{"formula": "bare wz-ZnO(101̄0) surface", "case": "reaction SiH2(NEt2)2 → SiH2(NEt2)* + NEt2* (dissociative adsorption), lateral cell area of 1.34 nm²", "xc": "HSE06-D3(BJ)//r2SCAN+rVV10", "remark": "not checked against measurements", "E_ads before reaction (negative = bound) [eV]": -3.13, "E(product) − E(separated reactants) [eV]": -2.09, "reaction energy relative to the separated reactants, product at the best site found [eV]": -2.26}
{"formula": "H-covered InN(0001̄) surface", "case": "reaction GeH4(g) + H* → GeH3* + H2(g) (exchange with a surface group; the molecule's H atom bonds to the surface group's H atom, and the rest of the molecule stays on the surface) at a surface N atom, 75% H coverage of the top-layer atoms, lateral cell area 1.30 nm²", "xc": "r2SCAN+rVV10", "remark": "not checked against measurements", "E_ads before reaction (negative = bound) [eV]": -0.31, "reaction energy with both reactants and products at infinite separation [eV]": 0.14, "E(adsorbed products) − E(separated reactants), before desorption [eV]": 0.04, "desorption energy of the gas-phase product [eV]": 0.11}
{"formula": "Si₀.₅Ge₀.₅(100)-2×1 with one H saturating the dangling bond of each dimer atom", "case": "etch step (*Ge)2(*SiH)Ge• + C2F6(g) → (*Ge)2(*SiH)GeF + CF3(CF2)(g) (the dangling bond taking F from C2F6), 1.22 nm² slab model", "xc": "r2SCAN+rVV10", "remark": "not checked against measurements; one random arrangement of the alloy", "adsorption energy E_ads before reaction (negative = exothermic) [eV]": -0.24, "E_rxn (non-interacting products minus non-interacting reactants) [eV]": 0.47, "reaction energy ΔEr (free reactants to adsorbed products, desorption excluded) [eV]": 0.18, "desorption energy E_des of the volatile product [eV]": 0.29}
{"formula": "fluorinated α-Al₂O₃(0001), θ(F) = 10.2 nm⁻²", "case": "ligand transfer F* + Al(C2H5)3 → C2H5* + AlF(C2H5)2, which hands C2H5 to a top Al atom (originally bonded to 2 O and 2 F), A = 1.37 nm² per surface cell", "xc": "rev-vdW-DF2//r2SCAN+rVV10", "remark": "not checked against measurements; the starting site has a lower form", "E_ads before reaction (negative = bound) [eV]": -1.17, "energy of the separated products relative to the separated reactants [eV]": -0.54, "energy of the adsorbed products relative to the separated reactants, before desorption [eV]": -1.46, "desorption energy of the volatile product [eV]": 0.92}